First-principles data

1. gas-phase reaction Ag(tfac) → Ag + tfac, tfac: trifluoroacetylacetonato: a collision-limit estimate on CCSD(T)//PBE0-D3(BJ) (remark: not checked against measurements) upper-bound log10 k(p→∞) at 200 °C, with k in s⁻¹ -11.2, upper-bound log10 k(p→∞) at 300 °C, with k in s⁻¹ -6.3, upper-bound log10 k(p→∞) at 400 °C, with k in s⁻¹ -2.9
2. gas-phase reaction WCl5(PMe3) → WCl5 + PMe3: a collision-limit estimate on ωB97M(2)//PBE0-D3(BJ) (remark: not checked against measurements; spin-orbit coupling is treated only roughly) upper-bound log10 k(p→∞) at 200 °C, with k in s⁻¹ 1.7, upper-bound log10 k(p→∞) at 300 °C, with k in s⁻¹ 4.6, upper-bound log10 k(p→∞) at 400 °C, with k in s⁻¹ 6.6